Simulation summary

| formula | method | result |
|---|---|---|
| monolayer Sb₂Te₃ stacked on monolayer phosphorene | r2SCAN+rVV10 | interlayer adhesion energy 17.4 meV/Å²; interfacial distance 3.44 Å; potential step due to the interface dipole -0.0956 eV |
| Pnma YAlO3(110) on Pnma BaI2(001) | r2SCAN+rVV10 with HSE06 band edges | hole barrier from YAlO₃ into BaI₂ -1.91 eV; electron barrier from BaI₂ into YAlO₃ 1.55 eV |